Relaxed structures from a DFT study of interstitial H near the interface of Si3N4 on Si(111)

They can include metastable forms and reference structures, such as a clean host or a free molecule. Learned potentials proposed many of the starting structures, and made any amorphous part.

A periodic cell (H26N83Si172, charge -1), relaxed in HSE06:
281
Lattice="11.5491 0 0 0 13.3358 0 -0.9832 0.6514 26.3475" pbc="T T T"
Si 7.44 6.497 0.433
Si 11.147 6.682 0.448
Si 1.62 3.39 0.499
Si 3.618 6.923 0.542
Si 1.782 10.183 0.636
Si 11.23 0.316 0.739
Si 5.29 3.599 0.696
Si 5.695 10.206 0.697
Si 3.496 0.188 0.797
Si 9.323 10.237 0.919
Si 9.35 3.389 0.997
Si 7.501 0.188 1.146
Si 1.648 5.692 1.176
Si 11.318 8.999 1.244
Si 7.479 8.848 1.379
Si 3.686 9.102 1.433
Si 5.448 5.765 1.511
Si 1.576 12.393 1.498
Si 5.478 12.404 1.543
Si 3.495 2.391 1.577
Si 7.267 2.48 1.606
Si 9.332 5.669 1.583
Si 11.331 2.417 1.721
Si 9.44 12.42 1.803
Si 1.674 5.704 3.658
Si 11.328 9.026 3.703
Si 7.452 8.993 3.782
Si 3.638 9.066 3.797
Si 3.562 2.405 3.918
Si 7.389 2.432 3.941
Si 9.356 5.728 3.92
Si 5.515 5.764 3.875
Si 1.632 12.405 3.866
Si 5.491 12.419 3.883
Si 11.308 2.395 4.028
Si 9.43 12.4 4.082
Si 1.694 7.919 4.528
Si 3.569 4.638 4.63
Si 11.32 4.645 4.649
Si 9.402 7.964 4.614
Si 3.575 11.282 4.607
Si 7.424 11.258 4.6
Si 1.674 1.27 4.745
Si 5.487 1.298 4.709
Si 9.331 1.316 4.748
Si 7.42 4.642 4.702
Si 5.524 7.97 4.669
Si 11.334 11.217 4.686
Si 1.695 7.926 6.923
Si -0.255 4.627 7.014
Si 3.589 4.621 7.016
Si 7.443 4.637 7.044
Si 5.514 7.976 7.023
Si 9.38 7.959 6.977
Si -0.233 11.285 7.023
Si 3.593 11.292 6.952
Si 7.411 11.293 6.974
Si 1.679 1.289 7.089
Si 5.512 1.304 7.057
Si 9.336 1.299 7.094
Si 1.691 10.158 7.715
Si 9.352 10.192 7.71
Si -0.264 0.193 7.838
Si 1.654 3.53 7.848
Si -0.235 6.845 7.755
Si 3.604 6.828 7.801
Si 7.435 6.861 7.785
Si 5.496 10.205 7.805
Si 3.61 13.487 7.803
Si 5.533 3.532 7.853
Si 9.356 3.518 7.858
Si 7.403 13.504 7.869
Si 1.689 10.196 10.036
Si 9.349 10.2 10.032
Si -0.233 6.836 10.103
Si 7.412 6.851 10.132
Si 3.627 13.49 10.137
Si 1.644 3.539 10.224
Si 5.573 3.536 10.236
Si 9.339 3.498 10.233
Si 3.629 6.802 10.169
Si 5.49 10.216 10.172
Si -0.259 13.57 10.207
Si 7.393 13.503 10.262
Si -0.255 9.096 10.71
Si 3.618 2.392 10.829
Si 3.555 9.041 10.838
Si 7.443 9.087 10.831
Si 9.35 5.76 10.864
Si 1.688 12.411 10.873
Si 9.368 12.388 10.881
Si 1.682 5.775 11.009
Si -0.288 2.463 11.11
Si 5.553 5.744 11.114
Si 5.464 12.392 11.133
Si 7.44 2.368 11.165
Si -0.283 9.104 12.998
Si 3.61 2.387 13.123
Si 7.394 9.113 13.146
Si 9.341 5.827 13.182
Si 3.467 9.071 13.151
Si 9.372 12.372 13.203
Si 1.657 12.477 13.207
Si 1.769 5.826 13.396
Si -0.305 2.591 13.54
Si 7.45 2.324 13.643
Si 5.577 5.756 13.567
Si 5.383 12.373 13.581
Si 9.359 8.068 13.867
Si -0.212 11.276 13.886
Si 1.678 1.404 13.985
Si 5.432 8.126 13.995
Si 7.434 11.282 14.009
Si 3.621 4.492 14.113
Si 1.519 8.083 14.072
Si -0.265 5.054 14.184
Si 3.375 11.149 14.171
Si 9.527 1.089 14.296
Si 7.635 4.663 14.339
Si 5.282 1.277 14.395
H 7.642 11.075 15.473
N 9.675 8.233 15.583
N 5.421 8.827 15.581
N 0.125 11.237 15.619
N 1.996 1.518 15.658
N 3.555 3.942 15.738
H 7.165 2.068 15.802
N -0.55 5.881 15.793
N 1.024 8.452 15.784
N 2.985 10.477 15.805
N 9.83 13.599 15.85
N 8.129 4.771 16.022
H 9.383 9.13 15.956
N 4.771 1.342 16.11
H 4.459 6.266 16.088
H 6.234 8.589 16.14
H 1.559 0.868 16.305
Si -0.427 7.619 16.3
Si 1.312 10.13 16.312
Si 3.288 2.354 16.439
Si 9.746 4.996 16.631
Si 4.297 9.611 16.616
H -0.236 3.202 16.696
Si -0.597 12.419 16.663
N 7.247 2.179 16.811
N 10.33 3.386 16.855
Si 4.285 5.022 16.912
Si 8.739 13.392 17.193
Si 7.173 3.878 17.258
N 7.025 13.011 17.28
Si 5.935 1.181 17.393
H 3.157 7.681 17.481
H 8.185 7.85 17.52
N 5.69 4.47 17.555
N 9.649 11.917 17.648
H 3.53 12.518 17.642
H 2.186 4.844 17.716
N 5.218 10.576 17.692
N 0.661 13.046 17.71
N 3.665 8.516 17.758
N 2.838 2.58 18.005
N 2.949 5.443 18.011
N 10.838 8.16 18.029
N 0.982 10.413 18.015
H 0.493 0.636 18.085
N 9.601 5.804 18.147
Si 6.607 11.515 18.055
Si 9.695 2.699 18.284
N 9.411 1.03 18.436
Si 9.281 7.425 18.383
N 7.844 10.358 18.525
N 3.22 12.153 18.534
N 8.227 3.591 18.641
Si 1.552 11.947 18.708
H 10.155 5.388 18.886
N 5.137 1.452 19.007
Si 0.087 9.338 19.025
H 0.271 3.36 19.144
Si 9.24 11.216 19.121
Si 4.451 11.152 19.187
Si 4.435 8.37 19.269
Si 3.672 2.536 19.402
N -0.567 2.878 19.435
N 6.128 8.099 19.354
N 5.882 12.065 19.506
H 7.351 1.092 19.554
Si 3.101 5.518 19.703
Si 7.344 9.239 19.662
Si 8.709 0.665 19.939
H 1.649 1.71 19.997
N 8.473 7.766 19.976
N 10.343 10.152 19.99
N 3.701 7.097 20.084
Si 7.808 4.16 20.165
Si 5.562 13.601 20.163
N 4.052 4.12 20.281
N 6.615 5.392 20.28
N 1.184 8.98 20.334
N 4.125 9.792 20.253
N 8.593 12.322 20.305
N 1.501 11.956 20.448
N 1.541 6.068 20.525
Si 6.827 6.994 20.452
N 2.449 1.925 20.581
Si 2.207 7.651 20.791
H 9.076 7.871 20.798
N 9.296 4.503 20.938
Si 10.396 3.147 20.99
N 9.194 1.804 21.162
N 6.793 3.224 21.221
Si 5.502 4.374 21.195
N 7.202 9.915 21.201
N 4.364 12.967 21.276
Si 1.363 10.467 21.353
N 6.57 0.652 21.566
Si 2.763 12.504 21.627
Si 7.733 11.534 21.688
N 0.325 3.896 21.801
Si 10.211 10.093 21.764
Si 0.674 5.551 21.891
Si 7.626 1.95 21.963
Si 3.764 9.622 22.012
N 6.53 7.334 22.128
Si 2.094 1.914 22.257
N 2.732 8.227 22.344
N 2.742 10.909 22.321
Si 9.448 5.02 22.522
N -0.828 6.196 22.515
Si 6.6 8.957 22.527
N 0.146 10.421 22.502
N 9.114 11.152 22.582
Si 5.494 13.134 22.566
N 9.613 8.685 22.739
N 2.434 13.626 22.833
N 5.206 4.951 22.861
N 5.076 9.53 23.049
N 6.528 11.873 22.984
H 2.606 5.467 23.102
N 0.615 1.906 23.221
N 3.348 2.658 23.296
N 8.072 5.501 23.313
N 1.686 5.865 23.281
N 9.963 3.617 23.435
Si 6.468 6.086 23.366
Si 0.107 3.511 23.498
Si 10.488 7.466 23.634
N 7.825 1.899 23.666
Si 1.974 7.528 23.748
Si 8.901 9.906 23.766
Si 4.416 3.83 24.005
Si 5.943 10.638 24.046
N 4.989 13.886 24.031
Si 3.32 1.048 24.065
N 0.429 8.199 24.12
N 7.285 9.518 24.061
Si 0.182 9.933 24.157
Si 6.377 1.518 24.561
Si 9.13 2.667 24.595
Si 0.604 1.712 24.924
N 5.62 2.971 24.896
H 3.896 7.985 24.939
N 10.162 10.147 24.892
H 1.989 11.225 24.933
Si 8.362 5.697 24.991
N 6.742 6.443 25.139
N 9.689 6.869 25.121
N 2.963 7.647 25.149
N 0.646 3.486 25.177
H 6.309 3.646 25.222
H 4.967 12.242 25.197
H 3.401 5.566 25.307
N 1.115 10.83 25.25
H 10.124 11.076 25.291
N 2.172 0.987 25.417
N 10.361 1.473 25.369
N 3.901 4.69 25.388
N 5.074 11.24 25.365
N 8.537 4.035 25.601
H 7.688 13.323 25.616
H 8.147 11.278 25.831
N 7.1 0.77 25.87

A periodic cell (H51N166Si344, charge +1), relaxed in HSE06:
561
Lattice="11.5491 13.3358 0 -11.5491 13.3358 0 -0.9832 0.6514 26.3475" pbc="T T T"
Si 1.612 3.389 0.498
Si -4.112 6.505 0.455
Si -0.402 6.685 0.469
Si 1.613 16.726 0.493
Si -4.112 19.84 0.461
Si -0.4 20.021 0.467
Si 3.614 6.923 0.571
Si 3.614 20.258 0.566
Si -5.86 10.204 0.715
Si 1.782 10.183 0.656
Si 5.688 10.205 0.717
Si -0.323 13.65 0.724
Si 11.224 13.65 0.729
Si -6.264 16.937 0.707
Si 5.286 16.937 0.704
Si 1.783 23.519 0.652
Si -8.056 13.524 0.769
Si 3.492 13.526 0.771
Si -2.226 10.235 0.927
Si -2.225 23.57 0.927
Si -2.199 3.386 0.993
Si -2.196 16.72 0.991
Si -4.06 13.52 1.148
Si 7.489 13.52 1.149
Si 1.646 5.687 1.187
Si 1.647 19.023 1.185
Si -0.229 8.999 1.261
Si -0.228 22.335 1.26
Si -4.069 8.85 1.391
Si 7.479 8.851 1.392
Si -7.863 9.1 1.451
Si 3.686 9.101 1.454
Si -9.971 12.398 1.49
Si -6.08 12.403 1.547
Si 1.578 12.398 1.491
Si 5.468 12.404 1.548
Si -6.1 19.099 1.529
Si 5.449 19.099 1.525
Si -2.217 5.665 1.592
Si -8.057 15.721 1.568
Si 3.491 15.723 1.567
Si -4.279 15.814 1.604
Si 7.268 15.814 1.606
Si -2.214 18.999 1.591
Si -0.221 2.412 1.716
Si -0.217 15.747 1.714
Si -2.112 12.424 1.795
Si 9.435 12.422 1.798
Si 1.673 5.691 3.669
Si -0.221 9.014 3.716
Si 1.673 19.027 3.668
Si -0.22 22.35 3.714
Si -4.096 8.981 3.793
Si 7.452 8.981 3.793
Si 3.639 9.055 3.815
Si 3.639 22.39 3.812
Si -2.193 5.713 3.93
Si -9.915 12.397 3.861
Si -6.061 12.41 3.888
Si 1.634 12.397 3.862
Si 5.488 12.411 3.888
Si -7.988 15.726 3.913
Si 3.56 15.727 3.912
Si -4.157 15.757 3.942
Si 7.392 15.757 3.943
Si -2.192 19.048 3.93
Si -6.033 19.085 3.891
Si 5.516 19.085 3.887
Si -0.241 2.383 4.025
Si -0.24 15.718 4.024
Si -2.118 12.392 4.077
Si 9.43 12.391 4.079
Si 1.697 7.906 4.535
Si 1.697 21.242 4.534
Si 3.572 4.621 4.633
Si -2.144 7.95 4.62
Si -4.121 11.248 4.597
Si 7.427 11.249 4.597
Si -7.974 11.272 4.609
Si 3.575 11.273 4.611
Si 3.572 17.957 4.632
Si -2.144 21.286 4.617
Si -0.227 4.63 4.653
Si -6.021 7.956 4.675
Si 5.528 7.957 4.677
Si -0.211 11.21 4.683
Si -9.874 14.594 4.742
Si -6.058 14.625 4.707
Si -2.212 14.641 4.746
Si 1.676 14.594 4.743
Si 5.49 14.626 4.707
Si 9.336 14.641 4.747
Si -4.126 17.962 4.713
Si -0.226 17.965 4.652
Si 7.423 17.963 4.713
Si -0.211 24.546 4.682
Si 1.694 7.909 6.929
Si 1.695 21.245 6.929
Si -0.254 4.608 7.019
Si -2.167 7.939 6.985
Si -6.032 7.953 7.026
Si 5.517 7.956 7.029
Si -7.958 11.273 6.953
Si -4.134 11.276 6.972
Si -0.232 11.269 7.023
Si 3.591 11.275 6.954
Si 7.413 11.278 6.972
Si -7.96 17.936 7.021
Si -0.254 17.944 7.019
Si 3.589 17.937 7.019
Si -2.167 21.277 6.981
Si -0.232 24.606 7.021
Si -4.106 4.616 7.055
Si -9.87 14.607 7.087
Si -6.035 14.623 7.057
Si -2.209 14.618 7.094
Si 1.679 14.608 7.088
Si 5.513 14.624 7.057
Si 9.339 14.619 7.095
Si -4.105 17.951 7.057
Si 1.692 10.143 7.717
Si -2.194 10.173 7.71
Si -2.195 23.511 7.708
Si 1.691 23.479 7.718
Si 1.657 3.51 7.849
Si -4.108 6.841 7.79
Si -0.23 6.825 7.76
Si 3.606 6.809 7.799
Si -6.048 10.183 7.792
Si 5.5 10.187 7.797
Si -11.809 13.512 7.839
Si -7.938 13.469 7.794
Si -0.259 13.512 7.839
Si 3.612 13.471 7.798
Si 1.657 16.846 7.849
Si 3.606 20.145 7.8
Si -4.108 20.178 7.786
Si -0.232 20.162 7.757
Si -2.188 3.498 7.863
Si -4.139 13.488 7.863
Si 7.408 13.489 7.863
Si -6.016 16.846 7.861
Si -2.188 16.833 7.865
Si 5.533 16.848 7.86
Si -2.197 10.174 10.033
Si 1.689 10.176 10.04
Si -2.197 23.515 10.03
Si 1.688 23.513 10.041
Si -4.131 6.825 10.139
Si -0.23 6.813 10.109
Si -7.92 13.457 10.127
Si 3.63 13.463 10.13
Si -4.128 20.165 10.134
Si -0.231 20.151 10.105
Si -2.205 3.475 10.24
Si 1.644 3.514 10.227
Si 3.623 6.784 10.169
Si -6.053 10.178 10.154
Si 5.494 10.188 10.161
Si -11.804 13.549 10.21
Si -0.254 13.547 10.21
Si -5.981 16.841 10.249
Si -2.204 16.807 10.244
Si 5.568 16.845 10.246
Si 1.646 16.852 10.227
Si 3.626 20.117 10.168
Si -4.147 13.478 10.258
Si 7.4 13.482 10.257
Si -0.25 9.073 10.714
Si -0.253 22.411 10.712
Si 3.56 9.023 10.836
Si -4.101 9.061 10.835
Si -7.939 15.688 10.828
Si 3.613 15.694 10.833
Si -4.101 22.401 10.829
Si 3.558 22.356 10.832
Si -2.19 5.734 10.87
Si -9.856 12.394 10.878
Si -2.173 12.362 10.879
Si 1.695 12.392 10.875
Si 9.374 12.366 10.88
Si -2.191 19.07 10.867
Si 1.687 5.749 11.015
Si 1.684 19.088 11.01
Si -0.28 2.439 11.117
Si -6.074 12.351 11.095
Si 5.474 12.362 11.11
Si -0.276 15.774 11.118
Si -5.995 19.061 11.093
Si 5.552 19.058 11.106
Si -4.103 15.677 11.169
Si 7.446 15.682 11.162
Si -0.282 9.073 13.002
Si -0.284 22.418 13
Si 3.468 9.046 13.15
Si -7.946 15.675 13.127
Si 3.607 15.692 13.13
Si -4.149 22.424 13.146
Si 3.469 22.375 13.145
Si -2.194 5.798 13.19
Si -4.154 9.071 13.153
Si -2.169 12.333 13.2
Si 9.379 12.345 13.201
Si -9.88 12.456 13.216
Si 1.669 12.451 13.212
Si -2.19 19.14 13.188
Si 1.775 5.796 13.408
Si 1.774 19.14 13.399
Si -6.151 12.286 13.525
Si 5.398 12.323 13.547
Si -5.946 19.085 13.535
Si -0.309 2.571 13.554
Si 7.467 15.64 13.639
Si -0.297 15.898 13.555
Si 5.598 19.07 13.552
Si -4.077 15.62 13.654
Si -2.186 8.038 13.874
Si -0.197 11.248 13.886
Si -2.188 21.382 13.874
Si -0.202 24.592 13.887
Si -6.119 8.09 13.998
Si 5.438 8.111 13.995
Si -4.098 11.237 14.01
Si 7.448 11.253 14.011
Si -9.893 14.713 14.032
Si 1.674 14.703 14.03
Si 1.527 8.058 14.077
Si -7.879 17.813 14.062
Si 3.649 17.819 14.088
Si 1.522 21.398 14.071
Si -0.256 5.031 14.21
Si -8.167 11.114 14.166
Si 3.389 11.123 14.171
Si -0.252 18.365 14.202
Si -3.911 4.65 14.339
Si -2.012 14.386 14.293
Si 9.528 14.398 14.296
Si -6.243 14.499 14.321
Si 5.322 14.554 14.34
Si -3.915 17.988 14.322
H -3.927 11.055 15.484
H 7.632 11.052 15.481
N -1.873 8.216 15.592
N -6.165 8.706 15.616
N 5.41 8.754 15.607
N 0.148 11.216 15.626
N -1.882 21.555 15.596
N 0.145 24.561 15.625
N -9.613 14.837 15.747
N 1.966 14.791 15.737
N -7.918 17.195 15.68
N 3.541 17.219 15.692
N -0.543 5.87 15.824
N 1.039 8.427 15.8
N -8.551 10.454 15.809
N 3.001 10.455 15.814
H 7.116 15.468 15.802
H -4.726 15.646 15.774
N -0.552 19.212 15.817
N 1.029 21.771 15.791
N -1.699 13.571 15.858
N 9.841 13.582 15.857
N -3.449 4.794 16.032
H -2.184 9.108 15.962
N -3.476 18.171 16.042
H -2.178 22.455 15.959
H 6.247 8.557 16.145
N -6.803 14.473 16.056
N 4.79 14.575 16.069
H -5.408 8.369 16.205
Si -0.428 7.616 16.311
Si 1.33 10.104 16.32
Si -8.177 15.548 16.284
Si 3.353 15.584 16.309
Si -0.428 20.959 16.308
Si 1.326 23.445 16.316
H 1.549 14.116 16.38
H -10.04 14.171 16.395
Si -1.831 5.008 16.647
Si -7.246 9.577 16.622
Si 4.311 9.592 16.626
H -0.34 16.504 16.63
Si -1.832 18.365 16.639
H -0.291 3.183 16.677
Si -0.573 12.39 16.661
Si -0.589 25.732 16.659
N 7.176 15.572 16.812
N -4.613 15.699 16.784
N -1.26 3.395 16.873
N -1.298 16.738 16.856
Si -2.771 13.336 17.196
Si 8.764 13.37 17.202
N -4.502 13.038 17.269
N 7.044 13.013 17.274
Si -4.401 17.31 17.267
Si 7.118 17.267 17.262
Si -7.59 17.724 17.272
Si 4.041 17.729 17.281
Si -5.65 14.464 17.381
Si 5.95 14.49 17.378
H 3.2 7.667 17.512
H -3.36 7.906 17.536
N 5.646 17.938 17.507
N -5.922 18.111 17.53
H 3.244 20.967 17.512
H -3.365 21.231 17.544
H -8.041 12.405 17.562
H 3.523 12.424 17.582
H 2.008 5.578 17.653
N -6.327 10.581 17.671
N 5.228 10.572 17.692
N -1.869 11.909 17.677
N -10.903 13.059 17.73
N 0.656 13.051 17.73
H 2.015 18.772 17.67
N -1.882 25.247 17.667
N 3.683 8.512 17.788
N 3.669 21.847 17.791
N -8.209 16.207 17.873
N 3.269 16.213 17.89
H -5.797 19.03 17.939
N 2.938 5.533 18.05
N -0.704 8.162 18.043
N 0.997 10.401 18.021
Si -4.936 11.514 18.034
Si 6.62 11.511 18.047
N 2.953 18.869 18.039
N -0.704 21.493 18.043
N 0.992 23.738 18.018
N -1.983 5.823 18.157
H -11.277 13.867 18.223
H 0.325 13.89 18.196
N -1.998 19.156 18.16
Si -1.896 2.714 18.299
Si -1.901 16.059 18.295
Si -2.274 7.449 18.394
N -2.207 14.397 18.414
N 9.393 14.375 18.441
Si -2.268 20.79 18.399
N -3.698 10.373 18.53
N 7.854 10.36 18.531
N -8.332 12.156 18.501
N 3.225 12.155 18.512
N -3.366 3.614 18.645
N -3.394 16.956 18.643
Si -9.997 11.935 18.706
Si 1.561 11.932 18.712
H -1.536 5.372 18.946
H -1.5 18.72 18.927
Si 0.087 9.343 19.038
N -6.432 14.758 19.027
N 5.138 14.77 19.016
Si 0.092 22.678 19.038
Si -2.305 11.217 19.149
Si -2.303 24.553 19.14
H 0.141 3.526 19.183
Si -7.099 11.157 19.172
Si 4.46 11.162 19.188
H 0.155 16.829 19.168
Si -7.108 8.385 19.3
Si 4.44 8.395 19.308
N -5.417 8.119 19.374
N -0.611 16.232 19.443
N -5.416 21.437 19.374
N -0.593 2.886 19.451
N -5.666 12.072 19.474
N 5.894 12.068 19.491
H -4.242 14.42 19.539
H 7.332 14.417 19.541
Si -7.781 15.886 19.468
Si 3.774 15.9 19.452
Si -4.202 9.259 19.675
Si 3.088 18.916 19.748
Si -4.203 22.591 19.677
Si 3.066 5.585 19.771
Si -2.883 14.011 19.936
Si 8.689 14.003 19.947
H -9.895 15.027 19.926
H 1.683 14.995 19.933
N -3.071 7.788 19.992
N -1.203 10.159 20.008
N -3.068 21.12 20
N -1.202 23.491 20.004
N 3.702 7.133 20.145
N 3.712 20.466 20.149
Si -3.753 4.176 20.178
Si -5.972 13.575 20.18
Si 5.587 13.587 20.172
Si -3.753 17.515 20.194
N -4.932 5.418 20.297
N -7.422 9.819 20.262
N 4.131 9.817 20.272
N -2.959 12.338 20.315
N 8.592 12.327 20.314
N -7.472 17.507 20.253
N 4.073 17.501 20.274
N -4.944 18.758 20.27
N 1.185 9.004 20.353
N -10.039 11.965 20.44
N 1.512 11.966 20.445
N 1.187 22.337 20.351
N 1.53 6.11 20.548
Si -4.714 7.019 20.474
N -9.11 15.34 20.489
N 2.459 15.325 20.499
N 1.534 19.446 20.536
Si -4.702 20.357 20.493
Si 2.201 7.698 20.84
H -2.467 7.893 20.812
Si 2.208 21.026 20.831
H -2.462 21.235 20.819
N -2.258 4.524 20.936
N -2.264 17.87 20.934
Si -1.176 3.152 21.023
Si -1.176 16.497 21.024
N -2.396 15.164 21.14
N -4.343 9.94 21.212
N 7.199 9.93 21.214
N 9.17 15.149 21.16
N -4.78 16.585 21.237
N 6.777 16.575 21.232
Si -6.041 17.76 21.233
Si 5.515 17.753 21.227
N -7.176 12.945 21.27
N 4.376 12.953 21.264
Si 1.363 10.489 21.374
Si 1.361 23.82 21.369
Si -8.783 12.508 21.619
Si 2.774 12.513 21.621
N -4.988 14 21.567
N 6.573 13.99 21.568
Si -3.804 11.546 21.716
Si 7.739 11.546 21.709
N 0.345 3.914 21.797
Si -1.333 10.099 21.787
N 0.333 17.257 21.783
Si -1.335 23.437 21.783
Si 0.665 5.574 21.919
Si 0.669 18.914 21.903
Si -7.781 9.652 22.031
Si 3.769 9.651 22.041
Si -3.944 15.299 21.976
Si 7.612 15.298 21.975
N -5.013 7.359 22.146
Si -9.479 15.311 22.21
Si 2.091 15.301 22.21
N -5.01 20.688 22.155
N -8.812 10.936 22.336
N 2.742 10.938 22.338
N 2.725 8.265 22.382
N 2.726 21.602 22.377
Si -2.116 5.04 22.526
N -0.836 6.207 22.531
Si -4.944 8.981 22.542
N 0.151 10.436 22.52
Si -2.112 18.379 22.529
N -0.835 19.545 22.527
N 0.148 23.774 22.516
N -2.423 11.168 22.598
Si -6.059 13.139 22.575
Si 5.492 13.139 22.571
Si -4.943 22.314 22.55
N -2.43 24.5 22.595
N -1.936 8.699 22.758
N -9.119 13.691 22.754
N 2.435 13.681 22.768
N -1.938 22.034 22.755
N -6.357 18.33 22.871
N 5.199 18.324 22.873
N -5.01 11.898 23.004
N 6.532 11.889 23
H 2.604 5.486 23.128
N 5.082 9.55 23.068
N -6.466 9.562 23.057
H 2.604 18.822 23.114
N -10.947 15.259 23.194
N 0.614 15.266 23.185
N -8.214 16.039 23.246
N -3.484 5.516 23.324
N 1.687 5.892 23.292
N 3.344 16.032 23.253
N -3.485 18.845 23.326
N 1.686 19.225 23.283
N -1.598 3.605 23.392
Si -5.082 6.115 23.392
N -1.596 16.934 23.379
Si -5.081 19.448 23.405
Si 0.099 3.525 23.497
Si 0.107 16.866 23.486
Si -1.066 7.478 23.659
N -3.735 15.24 23.668
N 7.814 15.24 23.671
Si -1.064 20.816 23.655
Si 1.971 7.549 23.783
Si -2.642 9.924 23.789
Si 1.973 20.883 23.775
Si -2.642 23.259 23.787
N -6.586 13.913 24.011
N 4.969 13.908 24.013
Si -8.251 14.42 24.023
Si 3.305 14.417 24.031
Si -7.152 17.192 24.007
Si 4.406 17.191 24.007
N 0.424 8.212 24.137
N -4.26 9.539 24.073
Si -5.599 10.66 24.068
Si 5.949 10.658 24.071
N 0.426 21.548 24.132
N -4.259 22.872 24.078
Si 0.188 9.947 24.179
Si 0.189 23.283 24.175
Si -2.421 2.669 24.587
Si -5.19 14.864 24.563
Si 6.362 14.863 24.564
Si -2.415 16.002 24.583
N -1.38 10.165 24.908
Si -10.959 15.049 24.902
Si 0.596 15.054 24.895
N -5.942 16.323 24.873
N 5.608 16.32 24.883
N -1.379 23.501 24.905
Si -3.188 5.705 25.007
H 3.896 7.997 24.971
H -9.524 11.189 24.966
H 2.021 11.196 24.967
Si -3.184 19.038 25.01
H 3.897 21.321 24.966
N -1.861 6.876 25.135
N -1.86 20.211 25.132
N 0.633 3.491 25.165
N -4.808 6.454 25.154
N 2.964 7.653 25.176
H -6.595 12.254 25.223
H 4.955 12.253 25.223
N 0.63 16.832 25.158
H -5.262 16.997 25.219
H 6.291 16.992 25.225
N -4.806 19.785 25.159
N 2.963 20.986 25.171
N 1.129 10.83 25.269
H -1.419 11.088 25.319
N -1.189 14.809 25.345
H -8.165 18.91 25.326
H 3.389 18.911 25.321
N 1.13 24.166 25.266
H -1.418 24.424 25.316
N -1.193 1.473 25.351
N -6.479 11.253 25.38
N 5.068 11.252 25.382
N -9.383 14.332 25.379
N 2.166 14.335 25.382
N -7.663 18.033 25.395
N 3.886 18.032 25.393
N -2.998 4.038 25.593
H -3.884 13.322 25.606
H 7.67 13.322 25.609
N -2.991 17.37 25.59
H -3.402 11.27 25.837
H 8.148 11.27 25.837
N -4.477 14.099 25.863
N 7.075 14.099 25.866
